Relaxed structures from a DFT study of Ru substituting for Co at the Σ5 (310)[001] symmetric tilt grain boundary in fluorite CoSi2

They can include metastable forms and reference structures, such as a clean host or a free molecule. Learned potentials proposed many of the starting structures, and made any amorphous part.

A periodic cell (57 Co, 1 Ru and 116 Si atoms), relaxed in r2SCAN with the first 30 atoms held:
174
Lattice="10.6311 0 0 0 8.4046 0 0 0 24.8159" pbc="T T T"
Co 2.725 0.786 0.029
Si 3.656 7.072 0.006
Co 8.019 0.847 0.064
Si 0.061 6.964 0.959
Si 1.296 2.67 1.147
Si 9.299 2.707 1.142
Si 6.72 2.503 1.173
Si 3.938 2.69 1.153
Co 5.468 6.508 1.215
Co 7.831 4.404 1.833
Si 4.041 0.046 1.969
Si 6.635 0.032 1.978
Si 9.235 0.237 1.963
Si 1.421 0.259 1.953
Co 2.629 4.325 1.968
Co 8.079 4.057 22.852
Si 1.355 8.123 22.975
Si 9.35 8.109 22.986
Si 1.401 2.174 23.518
Si 9.254 2.189 23.509
Co 5.449 6.568 23.541
Si 6.733 2.352 23.583
Si 3.936 2.537 23.591
Co 0.077 6.292 23.7
Co 10.608 3.738 24.37
Si 6.377 4.64 24.621
Co 4.04 4.792 24.641
Si 8.87 5.306 24.746
Si 1.798 5.151 24.792
Si 7.248 7.15 24.793
Co 5.314 1.773 2.714
Co 10.606 1.852 2.802
Si 1.357 5.993 2.806
Si 9.257 6 2.765
Si 3.972 5.967 2.868
Si 6.679 6.004 2.999
Si 6.608 3.481 3.641
Si 9.232 3.529 3.604
Co 2.654 7.712 3.627
Si 1.339 3.506 3.651
Si 3.984 3.469 3.657
Co 8.001 7.721 3.664
Co 10.595 5.192 4.423
Si 1.31 0.977 4.485
Si 3.995 0.974 4.481
Si 6.619 0.968 4.491
Si 9.306 0.995 4.496
Co 5.301 5.142 4.549
Co 2.665 2.641 5.325
Co 7.938 2.659 5.3
Si 1.32 6.856 5.314
Si 3.973 6.852 5.332
Si 9.294 6.862 5.339
Si 6.635 6.864 5.358
Si 1.334 4.363 6.1
Si 9.268 4.358 6.114
Co 5.302 0.131 6.177
Co 10.618 0.122 6.167
Si 3.968 4.314 6.197
Si 6.638 4.327 6.209
Si 1.328 1.794 6.981
Si 3.979 1.806 7.034
Si 6.621 1.819 7.029
Si 9.266 1.8 6.975
Co 2.647 6.017 7.018
Co 7.962 6.03 7.021
Co 0.005 3.518 7.737
Si 1.307 7.694 7.838
Co 5.308 3.513 7.905
Si 4 7.665 7.863
Si 6.597 7.668 7.883
Si 9.276 7.721 7.855
Si 9.337 5.209 8.639
Co 2.635 0.915 8.711
Co 7.915 0.945 8.731
Si 3.922 5.148 8.71
Si 6.702 5.145 8.706
Si 1.293 5.202 8.658
Si 9.248 2.658 9.303
Si 1.351 2.675 9.365
Si 3.916 2.675 9.478
Si 6.637 2.726 9.632
Co 5.306 6.759 9.639
Co 10.616 6.942 9.556
Si 3.965 0.082 10.352
Si 6.588 0.083 10.376
Co 8.179 4.313 10.381
Si 1.283 0.246 10.493
Si 9.248 0.228 10.507
Co 2.533 4.31 10.451
Co 5.173 1.842 11.148
Si 1.4 6.213 11.12
Si 9.19 6.22 11.135
Ru 10.551 2.168 11.227
Si 6.68 5.825 11.19
Si 3.894 6.022 11.179
Co 0.02 4.723 11.979
Si 4.237 3.759 12.248
Co 6.569 3.614 12.267
Si 3.382 1.244 12.405
Si 6.967 1.329 12.42
Si 1.791 3.137 12.442
Co 7.867 7.604 12.449
Si 8.796 3.312 12.462
Co 2.646 7.537 12.487
Si 10.573 1.418 13.421
Co 5.165 1.891 13.642
Si 1.327 5.713 13.574
Si 6.682 5.725 13.582
Si 9.331 5.747 13.58
Si 3.912 5.905 13.607
Co 2.796 4.028 14.295
Co 7.987 4.099 14.416
Si 9.186 8.144 14.376
Si 1.41 8.167 14.385
Si 3.999 8.377 14.405
Si 6.581 8.368 14.393
Si 1.374 2.417 15.214
Si 9.268 2.425 15.249
Co 0.02 6.563 15.236
Co 5.314 6.637 15.152
Si 6.645 2.451 15.303
Si 3.96 2.41 15.433
Co 2.633 0.688 16.09
Co 7.967 0.698 16.053
Si 1.393 4.89 16.05
Si 4.019 4.934 16.092
Si 6.637 4.944 16.105
Si 9.289 4.911 16.094
Co 0.03 3.226 16.869
Si 1.324 7.413 16.928
Si 4.006 7.438 16.929
Si 6.631 7.434 16.917
Si 9.311 7.431 16.916
Co 5.324 3.265 16.996
Si 9.309 1.55 17.738
Si 1.327 1.541 17.763
Si 3.993 1.538 17.791
Si 6.649 1.549 17.762
Co 2.683 5.755 17.75
Co 7.965 5.772 17.769
Si 1.348 4.061 18.569
Si 3.982 4.08 18.646
Si 6.66 4.096 18.635
Si 9.3 4.054 18.554
Co 0.006 8.271 18.591
Co 5.325 8.266 18.619
Co 2.657 2.372 19.443
Co 7.979 2.387 19.437
Si 1.346 6.585 19.439
Si 9.309 6.592 19.436
Si 3.993 6.59 19.48
Si 6.659 6.599 19.483
Si 9.301 0.704 20.237
Co 10.62 4.879 20.227
Si 1.358 0.672 20.261
Si 4.009 0.718 20.311
Si 6.643 0.722 20.291
Co 5.314 4.899 20.343
Si 1.277 3.162 21.074
Si 3.926 3.248 21.119
Si 6.695 3.247 21.123
Si 9.333 3.178 21.092
Co 2.674 7.444 21.183
Co 8.027 7.471 21.168
Si 1.323 5.749 21.856
Si 6.736 5.712 21.906
Si 9.331 5.729 21.921
Co -0.001 1.369 21.965
Co 5.316 1.629 22.039
Si 3.958 5.663 22.063
Co 2.455 4.041 22.781
Si 4.03 8.321 22.789
Si 6.657 8.322 22.758

A periodic cell (57 Co, 1 Ru and 116 Si atoms), relaxed in r2SCAN with the first 30 atoms held:
174
Lattice="10.6311 0 0 0 8.4046 0 0 0 24.8159" pbc="T T T"
Co 2.725 0.786 0.029
Si 3.656 7.072 0.006
Co 8.019 0.847 0.064
Si 0.061 6.964 0.959
Si 1.296 2.67 1.147
Si 9.299 2.707 1.142
Si 6.72 2.503 1.173
Si 3.938 2.69 1.153
Co 5.468 6.508 1.215
Co 7.831 4.404 1.833
Si 4.041 0.046 1.969
Si 6.635 0.032 1.978
Si 9.235 0.237 1.963
Si 1.421 0.259 1.953
Co 2.629 4.325 1.968
Co 8.079 4.057 22.852
Si 1.355 8.123 22.975
Si 9.35 8.109 22.986
Si 1.401 2.174 23.518
Si 9.254 2.189 23.509
Co 5.449 6.568 23.541
Si 6.733 2.352 23.583
Si 3.936 2.537 23.591
Co 0.077 6.292 23.7
Co 10.608 3.738 24.37
Si 6.377 4.64 24.621
Co 4.04 4.792 24.641
Si 8.87 5.306 24.746
Si 1.798 5.151 24.792
Si 7.248 7.15 24.793
Co 5.314 1.776 2.716
Co 10.606 1.854 2.801
Si 1.359 5.996 2.809
Si 9.256 6.002 2.769
Si 3.974 5.97 2.87
Si 6.679 6.008 2.999
Si 6.611 3.484 3.646
Si 9.235 3.533 3.608
Co 2.655 7.719 3.628
Si 1.339 3.51 3.655
Si 3.985 3.474 3.661
Co 8.001 7.728 3.665
Co 10.597 5.196 4.428
Si 1.315 0.989 4.486
Si 3.996 0.983 4.484
Si 6.623 0.979 4.496
Si 9.305 1.007 4.501
Co 5.303 5.15 4.551
Co 2.664 2.649 5.331
Co 7.945 2.668 5.309
Si 1.317 6.867 5.31
Si 3.979 6.864 5.33
Si 9.303 6.876 5.335
Si 6.634 6.877 5.358
Si 1.327 4.364 6.115
Si 9.282 4.358 6.132
Co 5.304 0.15 6.186
Co 10.622 0.145 6.164
Si 3.971 4.321 6.2
Si 6.643 4.337 6.209
Si 1.322 1.825 7.002
Si 3.968 1.818 7.046
Si 6.639 1.828 7.044
Si 9.28 1.833 7.005
Co 2.648 6.028 7.005
Co 7.972 6.044 7.009
Co 0.009 3.537 7.788
Si 1.322 7.71 7.812
Si 9.272 7.743 7.834
Co 5.315 3.514 7.909
Si 3.985 7.694 7.858
Si 6.62 7.698 7.878
Si 9.348 5.248 8.64
Co 2.601 0.944 8.734
Si 1.295 5.234 8.659
Si 3.932 5.166 8.686
Si 6.702 5.165 8.682
Co 7.956 0.974 8.753
Si 9.309 2.671 9.425
Si 1.295 2.686 9.486
Si 3.893 2.7 9.473
Co 10.624 7.032 9.546
Si 6.667 2.75 9.636
Co 5.311 6.783 9.597
Si 3.968 0.086 10.328
Co 8.166 4.375 10.347
Si 6.594 0.093 10.357
Co 2.551 4.355 10.417
Si 1.281 0.299 10.548
Si 9.269 0.289 10.553
Co 5.173 1.839 11.11
Si 3.908 6.053 11.147
Si 1.392 6.23 11.079
Si 9.203 6.248 11.092
Si 6.677 5.872 11.159
Co 10.553 2.115 11.271
Co 0.019 4.675 11.893
Co 6.585 3.615 12.194
Si 4.253 3.763 12.169
Si 1.748 3.12 12.311
Si 3.382 1.266 12.367
Si 6.956 1.341 12.397
Si 8.836 3.262 12.358
Co 2.642 7.564 12.433
Co 7.872 7.627 12.412
Si 10.561 1.419 13.332
Si 1.363 5.65 13.497
Si 6.676 5.71 13.538
Si 9.298 5.704 13.504
Co 5.151 1.917 13.608
Si 3.917 5.894 13.558
Co 2.844 3.957 14.2
Co 7.956 4.048 14.347
Si 1.45 8.211 14.313
Si 9.142 8.186 14.325
Si 4.003 8.375 14.373
Si 6.572 8.365 14.368
Co 5.31 6.625 15.113
Si 1.375 2.383 15.159
Si 9.258 2.39 15.201
Si 6.622 2.436 15.292
Ru 0.033 6.543 15.277
Si 3.976 2.397 15.421
Co 7.936 0.708 16.045
Si 1.493 4.787 16.016
Co 2.649 0.695 16.072
Si 9.19 4.824 16.08
Si 4.03 4.916 16.052
Si 6.626 4.928 16.069
Co 0.029 3.207 16.82
Si 4.014 7.425 16.909
Si 6.616 7.421 16.899
Co 5.319 3.261 16.99
Si 1.411 7.451 17.011
Si 9.223 7.462 16.982
Si 9.301 1.545 17.728
Co 2.708 5.722 17.741
Si 1.329 1.536 17.753
Si 3.994 1.53 17.79
Si 6.638 1.545 17.767
Co 7.93 5.743 17.764
Si 9.298 4.037 18.537
Si 1.342 4.042 18.55
Si 6.645 4.076 18.644
Co 0.001 8.271 18.603
Co 5.32 8.252 18.611
Si 3.989 4.06 18.655
Co 2.652 2.361 19.44
Co 7.98 2.378 19.436
Si 1.353 6.569 19.435
Si 9.296 6.576 19.429
Si 3.993 6.577 19.481
Si 6.652 6.589 19.486
Si 9.297 0.701 20.241
Co 10.616 4.867 20.208
Si 1.357 0.667 20.265
Si 4.01 0.711 20.31
Si 6.636 0.715 20.288
Co 5.31 4.891 20.353
Si 1.275 3.159 21.07
Si 3.918 3.239 21.119
Si 6.697 3.24 21.124
Si 9.332 3.174 21.09
Co 2.67 7.434 21.179
Co 8.027 7.465 21.166
Si 1.314 5.739 21.85
Si 6.738 5.707 21.909
Si 9.335 5.723 21.914
Co -0.001 1.367 21.965
Co 5.315 1.626 22.04
Si 3.952 5.657 22.07
Co 2.45 4.039 22.782
Si 4.027 8.317 22.786
Si 6.657 8.32 22.756

A slab (57 Co, 1 Ru and 116 Si atoms, net moment 0.9 μB), relaxed in r2SCAN with the first 30 atoms held:
174
Lattice="10.6311 0 0 0 8.4046 0 0 0 37.41" pbc="T T F"
Co 8.067 4.074 16.045
Si 1.344 8.139 16.164
Si 9.346 8.125 16.172
Si 1.404 2.187 16.713
Si 9.239 2.201 16.705
Co 5.44 6.574 16.734
Si 6.723 2.365 16.77
Si 3.931 2.54 16.78
Co 0.066 6.302 16.896
Co 10.599 3.744 17.556
Si 6.369 4.648 17.812
Co 4.032 4.795 17.834
Si 8.862 5.316 17.937
Co 2.718 0.79 18.036
Si 1.79 5.16 17.973
Si 3.649 7.077 18.015
Si 7.239 7.159 17.986
Co 8.003 0.861 18.071
Si 0.05 6.97 18.975
Si 9.291 2.719 19.149
Si 6.713 2.516 19.182
Si 1.285 2.681 19.154
Si 3.923 2.696 19.159
Co 5.461 6.512 19.225
Co 7.825 4.416 19.842
Si 6.624 0.042 19.986
Si 4.031 0.055 19.976
Si 9.226 0.244 19.969
Si 1.411 0.268 19.961
Co 2.617 4.339 19.97
Si 10.627 1.509 6.46
Si 1.2 5.733 6.841
Si 9.387 5.784 6.796
Si 4.031 5.603 6.856
Co 2.578 4.139 7.542
Si 3.746 7.965 7.481
Co 8.042 4.145 7.573
Si 6.937 7.877 7.56
Si 1.337 8.243 7.595
Si 9.29 8.231 7.573
Si 1.3 2.395 8.406
Si 9.308 2.428 8.405
Si 3.828 2.532 8.363
Si 6.801 2.522 8.354
Co 5.351 6.537 8.394
Co 0.006 6.673 8.529
Ru 5.321 0.766 8.783
Co 2.7 0.68 9.239
Si 6.675 4.882 9.247
Co 7.956 0.697 9.266
Si 1.32 4.927 9.274
Si 3.973 4.873 9.268
Si 9.313 4.942 9.256
Co 5.312 3.159 10.064
Co 10.629 3.227 10.078
Si 3.96 7.334 10.092
Si 6.718 7.343 10.115
Si 1.351 7.449 10.151
Si 9.302 7.453 10.168
Si 1.331 1.545 10.914
Si 9.317 1.548 10.938
Si 3.917 1.59 10.973
Si 6.725 1.601 10.98
Co 2.677 5.727 10.957
Co 7.978 5.718 10.971
Co 5.323 8.308 11.653
Si 3.999 4.049 11.778
Si 9.312 4.046 11.767
Si 1.326 4.056 11.776
Si 6.626 4.059 11.766
Co 0.022 8.285 11.813
Co 2.641 2.381 12.63
Co 7.989 2.401 12.645
Si 1.353 6.589 12.645
Si 6.65 6.609 12.644
Si 9.308 6.6 12.637
Si 3.999 6.609 12.651
Si 9.302 0.71 13.449
Co 10.619 4.9 13.441
Si 1.361 0.683 13.473
Si 4.016 0.724 13.456
Si 6.625 0.73 13.451
Co 5.309 4.909 13.472
Si 1.273 3.173 14.266
Si 9.333 3.195 14.298
Si 3.928 3.262 14.292
Si 6.686 3.265 14.303
Co 7.989 7.486 14.336
Co 2.7 7.463 14.363
Si 6.709 5.715 15.082
Si 1.341 5.774 15.063
Si 9.307 5.754 15.112
Co 10.627 1.39 15.17
Co 5.312 1.635 15.205
Si 3.97 5.668 15.235
Si 6.647 8.332 15.949
Co 2.465 4.05 15.963
Si 4.027 8.338 15.988
Co 5.304 1.787 20.725
Co 10.595 1.866 20.808
Si 1.343 6.004 20.832
Si 9.252 6.01 20.798
Si 3.96 5.982 20.881
Si 6.672 6.018 21.014
Si 9.229 3.545 21.624
Co 2.646 7.728 21.644
Si 1.321 3.53 21.663
Si 3.979 3.489 21.665
Si 6.601 3.498 21.659
Co 7.99 7.737 21.681
Si 1.309 1.005 22.491
Si 3.985 0.998 22.503
Si 6.614 0.993 22.511
Si 9.291 1.024 22.508
Co 10.588 5.203 22.468
Co 5.29 5.163 22.566
Co 2.651 2.677 23.328
Co 7.937 2.69 23.323
Si 1.319 6.87 23.339
Si 3.961 6.874 23.354
Si 6.623 6.886 23.379
Si 9.28 6.878 23.367
Co 5.294 0.155 24.202
Co 10.617 0.16 24.16
Si 3.959 4.335 24.221
Si 6.621 4.341 24.232
Si 1.303 4.363 24.171
Si 9.282 4.357 24.18
Si 1.31 1.843 24.99
Si 9.273 1.843 25.01
Si 3.982 1.857 25.027
Si 6.615 1.854 25.036
Co 7.934 6.032 25.048
Co 2.648 6.025 25.055
Si 1.357 7.763 25.808
Si 9.239 7.757 25.817
Co 5.295 3.548 25.937
Co 10.623 3.508 25.879
Si 3.974 7.72 25.892
Si 6.587 7.699 25.916
Co 2.644 1.032 26.69
Co 7.926 0.999 26.708
Si 1.308 5.205 26.723
Si 9.295 5.205 26.677
Si 3.903 5.183 26.777
Si 6.67 5.194 26.771
Co 10.626 6.972 27.405
Si 9.303 2.638 27.535
Si 1.286 2.66 27.563
Si 3.955 2.695 27.564
Si 6.65 2.716 27.612
Co 5.243 6.834 27.667
Si 1.266 0.211 28.346
Si 6.637 0.119 28.397
Si 3.932 0.202 28.386
Si 9.239 0.173 28.42
Co 8.12 4.362 28.448
Co 2.523 4.35 28.565
Si 9.393 6.152 29.03
Si 1.229 6.143 29.167
Co 5.305 1.802 29.27
Co 10.579 1.846 29.3
Si 6.544 5.895 29.251
Si 3.79 6.162 29.255
Si 4.199 3.629 29.944
Co 10.581 4.327 30.049
Si 8.759 2.903 30.141
Co 7.923 7.54 30.076
Co 2.516 7.828 30.05
Si 1.772 2.872 30.152
Co 6.561 3.64 30.224
Si 6.991 1.158 30.644
Si 3.636 1.241 30.692
Si 8.255 5.233 30.916

A slab (57 Co, 1 Ru and 116 Si atoms, net moment 1.9 μB), relaxed in r2SCAN with the first 30 atoms held:
174
Lattice="10.6311 0 0 0 8.4046 0 0 0 37.41" pbc="T T F"
Co 8.067 4.074 16.045
Si 1.344 8.139 16.164
Si 9.346 8.125 16.172
Si 1.404 2.187 16.713
Si 9.239 2.201 16.705
Co 5.44 6.574 16.734
Si 6.723 2.365 16.77
Si 3.931 2.54 16.78
Co 0.066 6.302 16.896
Co 10.599 3.744 17.556
Si 6.369 4.648 17.812
Co 4.032 4.795 17.834
Si 8.862 5.316 17.937
Co 2.718 0.79 18.036
Si 1.79 5.16 17.973
Si 3.649 7.077 18.015
Si 7.239 7.159 17.986
Co 8.003 0.861 18.071
Si 0.05 6.97 18.975
Si 9.291 2.719 19.149
Si 6.713 2.516 19.182
Si 1.285 2.681 19.154
Si 3.923 2.696 19.159
Co 5.461 6.512 19.225
Co 7.825 4.416 19.842
Si 6.624 0.042 19.986
Si 4.031 0.055 19.976
Si 9.226 0.244 19.969
Si 1.411 0.268 19.961
Co 2.617 4.339 19.97
Si 10.623 1.451 6.503
Co 5.287 1.533 6.809
Si 9.371 5.75 6.824
Si 1.227 5.724 6.862
Si 3.936 5.68 6.882
Co 2.614 4.083 7.545
Co 7.977 4.1 7.561
Si 1.393 8.197 7.587
Si 9.22 8.179 7.566
Si 3.965 8.306 7.597
Si 6.634 8.349 7.655
Co 5.323 6.604 8.299
Si 1.301 2.383 8.418
Si 3.968 2.435 8.4
Si 6.643 2.421 8.401
Si 9.284 2.43 8.398
Co 0 6.637 8.54
Si 3.979 4.899 9.248
Si 6.645 4.932 9.205
Si 9.268 4.924 9.246
Co 2.662 0.712 9.265
Co 7.988 0.727 9.275
Si 1.341 4.91 9.271
Co 5.308 3.253 10.104
Co 10.616 3.251 10.077
Si 4.024 7.426 10.056
Si 6.633 7.428 10.065
Si 1.349 7.46 10.143
Si 9.289 7.468 10.153
Si 1.318 1.562 10.93
Si 3.994 1.557 10.922
Si 6.642 1.575 10.929
Si 9.314 1.562 10.945
Co 2.695 5.77 10.935
Co 7.941 5.765 10.936
Si 1.345 4.071 11.759
Si 3.99 4.078 11.795
Si 6.628 4.087 11.775
Si 9.278 4.071 11.752
Co 0.016 8.284 11.82
Co 5.321 8.269 11.762
Co 2.665 2.381 12.606
Co 7.961 2.402 12.621
Si 1.354 6.593 12.634
Si 9.294 6.599 12.62
Si 3.992 6.599 12.668
Si 6.652 6.604 12.656
Si 9.287 0.722 13.433
Co 10.615 4.896 13.412
Si 1.37 0.693 13.461
Si 4.014 0.725 13.472
Si 6.625 0.729 13.463
Co 5.31 4.905 13.506
Si 1.278 3.176 14.248
Si 9.323 3.198 14.279
Si 3.928 3.255 14.292
Si 6.683 3.259 14.304
Co 8.012 7.484 14.347
Co 2.679 7.458 14.373
Si 6.72 5.722 15.085
Si 9.321 5.747 15.105
Si 1.323 5.762 15.054
Co 10.624 1.396 15.156
Co 5.31 1.634 15.223
Si 3.959 5.67 15.24
Si 6.65 8.329 15.946
Co 2.46 4.046 15.96
Si 4.025 8.332 15.983
Co 5.303 1.789 20.724
Co 10.596 1.867 20.808
Si 1.343 5.999 20.831
Si 9.253 6.006 20.796
Si 3.969 5.975 20.887
Si 6.662 6.011 21.017
Si 9.224 3.54 21.625
Co 2.649 7.722 21.642
Si 1.331 3.522 21.67
Si 3.976 3.487 21.666
Si 6.599 3.499 21.657
Co 7.987 7.732 21.677
Si 1.32 1.009 22.481
Si 3.985 0.995 22.496
Si 6.615 0.991 22.502
Si 9.289 1.021 22.508
Co 10.592 5.189 22.468
Co 5.288 5.154 22.586
Co 2.665 2.671 23.347
Co 7.925 2.687 23.329
Si 1.322 6.861 23.33
Si 9.297 6.88 23.343
Si 3.96 6.876 23.357
Si 6.621 6.891 23.377
Co 0.006 0.16 24.141
Co 5.291 0.173 24.195
Si 1.293 4.347 24.18
Si 3.973 4.327 24.245
Si 9.288 4.342 24.178
Si 6.615 4.335 24.251
Si 1.311 1.834 25.002
Si 9.281 1.828 24.998
Co 7.959 6.036 25.019
Si 3.987 1.862 25.053
Si 6.619 1.855 25.055
Co 2.638 6.013 25.051
Si 1.348 7.748 25.802
Si 9.287 7.728 25.8
Co 10.605 3.491 25.898
Si 3.97 7.727 25.876
Si 6.604 7.715 25.881
Co 5.296 3.558 26.028
Co 2.634 1.008 26.71
Co 7.97 0.961 26.689
Si 1.325 5.15 26.739
Si 3.876 5.231 26.739
Si 9.274 5.168 26.685
Si 6.705 5.254 26.71
Co 0.013 6.897 27.395
Si 1.24 2.633 27.575
Si 3.901 2.613 27.589
Si 6.718 2.62 27.607
Si 9.282 2.641 27.576
Co 5.265 6.896 27.621
Si 1.246 0.162 28.318
Si 6.689 0.126 28.404
Si 9.276 0.111 28.373
Si 3.98 0.223 28.416
Co 7.992 4.37 28.467
Co 2.494 4.249 28.624
Ru 5.185 4.448 28.628
Si 9.448 6.071 29.022
Si 1.269 6.107 29.179
Si 6.748 6.119 29.223
Co 5.405 1.815 29.308
Co 10.526 1.764 29.316
Si 3.747 6.242 29.262
Co 0.036 4.239 30.046
Co 2.516 7.907 30.029
Si 8.676 2.921 30.145
Co 8.087 7.55 30.122
Si 1.742 2.623 30.152
Si 3.979 3.317 30.276
Si 7.086 1.076 30.65
Si 3.946 0.987 30.854
Si 8.46 5.198 30.952

A slab (58 Co and 116 Si atoms, net moment 2.2 μB), relaxed in r2SCAN with the first 30 atoms held:
174
Lattice="10.6311 0 0 0 8.4046 0 0 0 37.41" pbc="T T F"
Co 8.067 4.074 16.045
Si 1.344 8.139 16.164
Si 9.346 8.125 16.172
Si 1.404 2.187 16.713
Si 9.239 2.201 16.705
Co 5.44 6.574 16.734
Si 6.723 2.365 16.77
Si 3.931 2.54 16.78
Co 0.066 6.302 16.896
Co 10.599 3.744 17.556
Si 6.369 4.648 17.812
Co 4.032 4.795 17.834
Si 8.862 5.316 17.937
Co 2.718 0.79 18.036
Si 1.79 5.16 17.973
Si 3.649 7.077 18.015
Si 7.239 7.159 17.986
Co 8.003 0.861 18.071
Si 0.05 6.97 18.975
Si 9.291 2.719 19.149
Si 6.713 2.516 19.182
Si 1.285 2.681 19.154
Si 3.923 2.696 19.159
Co 5.461 6.512 19.225
Co 7.825 4.416 19.842
Si 6.624 0.042 19.986
Si 4.031 0.055 19.976
Si 9.226 0.244 19.969
Si 1.411 0.268 19.961
Co 2.617 4.339 19.97
Si 10.623 1.451 6.503
Co 5.287 1.533 6.809
Si 9.371 5.75 6.824
Si 1.227 5.724 6.863
Si 3.936 5.68 6.882
Co 2.614 4.084 7.545
Co 7.977 4.1 7.561
Si 1.393 8.198 7.587
Si 9.22 8.179 7.566
Si 3.965 8.306 7.597
Si 6.634 8.349 7.655
Co 5.323 6.604 8.299
Si 1.301 2.383 8.418
Si 3.968 2.436 8.4
Si 6.642 2.422 8.401
Si 9.284 2.43 8.398
Co -0.001 6.637 8.54
Si 3.979 4.899 9.248
Si 6.645 4.932 9.205
Si 9.268 4.924 9.246
Co 2.662 0.712 9.265
Co 7.988 0.727 9.275
Si 1.341 4.91 9.271
Co 5.308 3.254 10.104
Co 10.616 3.251 10.077
Si 4.024 7.426 10.056
Si 6.633 7.428 10.065
Si 1.349 7.46 10.143
Si 9.289 7.468 10.154
Si 1.318 1.562 10.93
Si 3.994 1.557 10.922
Si 6.642 1.575 10.929
Si 9.314 1.562 10.945
Co 2.695 5.77 10.935
Co 7.941 5.765 10.936
Si 1.345 4.071 11.759
Si 3.99 4.078 11.795
Si 6.628 4.087 11.775
Si 9.277 4.071 11.752
Co 0.015 8.284 11.82
Co 5.321 8.27 11.762
Co 2.665 2.381 12.606
Co 7.961 2.402 12.621
Si 1.354 6.593 12.634
Si 9.294 6.6 12.62
Si 3.992 6.599 12.668
Si 6.652 6.604 12.656
Si 9.287 0.722 13.433
Co 10.615 4.896 13.412
Si 1.37 0.693 13.461
Si 4.014 0.725 13.472
Si 6.625 0.729 13.463
Co 5.31 4.906 13.506
Si 1.278 3.176 14.248
Si 9.323 3.198 14.279
Si 3.928 3.255 14.292
Si 6.682 3.259 14.304
Co 8.012 7.484 14.347
Co 2.678 7.458 14.373
Si 6.72 5.722 15.085
Si 9.321 5.747 15.105
Si 1.323 5.762 15.054
Co 10.624 1.396 15.156
Co 5.31 1.635 15.223
Si 3.959 5.67 15.24
Si 6.65 8.329 15.946
Co 2.46 4.046 15.96
Si 4.025 8.332 15.982
Co 5.303 1.788 20.726
Co 10.596 1.866 20.807
Si 1.343 6.001 20.831
Si 9.254 6.007 20.797
Si 3.965 5.977 20.883
Si 6.668 6.015 21.015
Si 9.226 3.541 21.624
Co 2.647 7.725 21.641
Si 1.328 3.524 21.668
Si 3.976 3.487 21.666
Si 6.602 3.497 21.657
Co 7.99 7.734 21.678
Si 1.317 1.009 22.484
Si 3.985 0.994 22.501
Si 6.617 0.992 22.505
Si 9.293 1.02 22.511
Co 10.591 5.192 22.469
Co 5.289 5.158 22.575
Co 2.657 2.672 23.342
Co 7.933 2.687 23.328
Si 1.318 6.867 23.33
Si 3.962 6.877 23.352
Si 6.625 6.888 23.376
Si 9.298 6.883 23.351
Co 0.006 0.165 24.153
Co 5.294 0.165 24.2
Si 3.965 4.332 24.227
Si 6.62 4.338 24.234
Si 9.29 4.346 24.181
Si 1.292 4.35 24.182
Si 1.317 1.839 25.013
Si 9.28 1.832 25.008
Si 3.987 1.86 25.039
Si 6.621 1.852 25.044
Co 2.637 6.023 25.041
Co 7.958 6.035 25.025
Si 9.283 7.732 25.808
Si 1.353 7.756 25.815
Co 10.606 3.5 25.91
Si 3.972 7.72 25.88
Si 6.602 7.705 25.889
Co 5.295 3.557 25.986
Co 2.658 1.014 26.715
Co 7.956 0.96 26.695
Si 1.323 5.173 26.725
Si 3.878 5.221 26.723
Si 6.694 5.236 26.704
Si 9.266 5.173 26.695
Co 0.008 6.91 27.41
Si 1.266 2.64 27.567
Si 3.94 2.638 27.58
Si 6.693 2.638 27.573
Si 9.276 2.639 27.573
Co 5.257 6.858 27.647
Si 1.268 0.169 28.337
Si 6.676 0.124 28.409
Si 9.272 0.126 28.401
Si 3.996 0.226 28.419
Co 5.221 4.43 28.485
Co 7.961 4.358 28.471
Co 2.554 4.298 28.577
Si 9.438 6.078 29.031
Si 1.279 6.115 29.175
Si 6.683 6.067 29.217
Si 3.792 6.184 29.249
Co 10.56 1.804 29.302
Co 5.421 1.866 29.317
Co 2.565 7.858 30.035
Si 1.782 2.704 30.144
Si 8.686 2.922 30.14
Co 0.028 4.26 30.063
Co 8.033 7.522 30.108
Si 4.039 3.452 30.157
Si 7.11 1.089 30.638
Si 3.834 1.119 30.787
Si 8.386 5.204 30.928
